Computed values

compound  space group  functional  result
Pt2Pd3  I4/mmm  SevenNet-l3i5 (machine-learned potential)  stiffness matrix element C44 78.55 GPa; polycrystalline Poisson's ratio ν (Hill average) 0.365; polycrystalline longitudinal elastic wave velocity vl 4.205 km/s; polycrystalline transverse sound velocity 1.938 km/s; ΘD (elastic) 260.7 K
rhombohedral SrPt2Al  R-3m  PET-MAD-S 1.6 (machine-learned potential)  stiffness matrix element C44 22.83 GPa; polycrystalline Poisson's ratio ν (Hill average) 0.293; polycrystalline longitudinal elastic wave velocity vl 3.633 km/s; polycrystalline transverse sound velocity 1.966 km/s; ΘD (elastic) 232.6 K
cubic TiIrBi  F-43m  DFT (PBEsol)  stiffness matrix element C44 47.91 GPa; polycrystalline Poisson's ratio ν (Hill average) 0.353; polycrystalline longitudinal elastic wave velocity vl 4.210 km/s; polycrystalline transverse sound velocity 2.004 km/s; ΘD (elastic) 246.4 K
tetragonal GeNb2GaSb2  P-4m2  PET-OMat-S (machine-learned potential)  stiffness matrix element C44 83.58 GPa; polycrystalline Poisson's ratio ν (Hill average) 0.249; polycrystalline longitudinal elastic wave velocity vl 5.018 km/s; polycrystalline transverse sound velocity 2.902 km/s; ΘD (elastic) 356.4 K
tetragonal NbRh3Ga2  P4/mmm  PET-OMat-S (machine-learned potential)  stiffness matrix element C44 96.99 GPa; polycrystalline Poisson's ratio ν (Hill average) 0.304; polycrystalline longitudinal elastic wave velocity vl 5.527 km/s; polycrystalline transverse sound velocity 2.936 km/s; ΘD (elastic) 399.4 K
tetragonal NbMoCu2Al4  P-4m2  PET-OMat-S (machine-learned potential)  stiffness matrix element C44 69.26 GPa; polycrystalline Poisson's ratio ν (Hill average) 0.331
hexagonal Mg2ZnBN3  P6_3/mmc  SevenNet-0 (machine-learned potential)  stiffness matrix element C44 31.54 GPa; polycrystalline Poisson's ratio ν (Hill average) 0.332; polycrystalline longitudinal elastic wave velocity vl 7.090 km/s; polycrystalline transverse sound velocity 3.558 km/s; ΘD (elastic) 512.9 K
Hf3C2N  I4/mmm  PET-OMAD-S (machine-learned potential)  stiffness matrix element C44 139.4 GPa; polycrystalline Poisson's ratio ν (Hill average) 0.216; polycrystalline longitudinal elastic wave velocity vl 5.933 km/s; polycrystalline transverse sound velocity 3.572 km/s; ΘD (elastic) 514.4 K
rhombohedral InGa5As6  R3  PET-MAD-S 1.6 (machine-learned potential)  stiffness matrix element C44 30.60 GPa; polycrystalline Poisson's ratio ν (Hill average) 0.247; Vickers hardness predicted by an empirical model 5.647 GPa; polycrystalline longitudinal elastic wave velocity vl 4.572 km/s; polycrystalline transverse sound velocity 2.651 km/s; ΘD (elastic) 304.8 K
tetragonal NbCoSi2  P4/nmm  PET-OMat-S (machine-learned potential)  stiffness matrix element C44 131.2 GPa; polycrystalline Poisson's ratio ν (Hill average) 0.236; polycrystalline longitudinal elastic wave velocity vl 7.093 km/s; polycrystalline transverse sound velocity 4.171 km/s; ΘD (elastic) 572.8 K
MoPdZn2  P4/mmm  PET-OMat-S (machine-learned potential)  stiffness matrix element C44 88.46 GPa; polycrystalline Poisson's ratio ν (Hill average) 0.335; polycrystalline longitudinal elastic wave velocity vl 4.880 km/s; polycrystalline transverse sound velocity 2.432 km/s; ΘD (elastic) 332.0 K
NbW4TiC6  P-6m2  PET-OMat-S (machine-learned potential)  stiffness matrix element C44 154.4 GPa; polycrystalline Poisson's ratio ν (Hill average) 0.247; polycrystalline longitudinal elastic wave velocity vl 6.948 km/s; polycrystalline transverse sound velocity 4.026 km/s; ΘD (elastic) 602.6 K
rhombohedral Cd2GaBiO6  R3  MACE-MPA-0 (machine-learned potential)  stiffness matrix element C44 46.25 GPa; polycrystalline Poisson's ratio ν (Hill average) 0.337; polycrystalline longitudinal elastic wave velocity vl 5.115 km/s; polycrystalline transverse sound velocity 2.536 km/s; ΘD (elastic) 362.2 K
tetragonal RuCoNi2Si8  P4/mmm  PET-OMat-S (machine-learned potential)  stiffness matrix element C44 63.88 GPa; polycrystalline Poisson's ratio ν (Hill average) 0.362; polycrystalline longitudinal elastic wave velocity vl 6.619 km/s; polycrystalline transverse sound velocity 3.081 km/s; ΘD (elastic) 432.2 K
trigonal Be2SrAs2  P-3m1  PET-MAD-S 1.6 (machine-learned potential)  stiffness matrix element C44 34.71 GPa; polycrystalline Poisson's ratio ν (Hill average) 0.235; polycrystalline longitudinal elastic wave velocity vl 5.234 km/s; polycrystalline transverse sound velocity 3.081 km/s; ΘD (elastic) 380.1 K
cubic Hf2RuZn  Fm-3m  HSE06 hybrid DFT  stiffness matrix element C44 76.33 GPa; polycrystalline Poisson's ratio ν (Hill average) 0.320; polycrystalline longitudinal elastic wave velocity vl 4.491 km/s; polycrystalline transverse sound velocity 2.312 km/s; ΘD (elastic) 296.5 K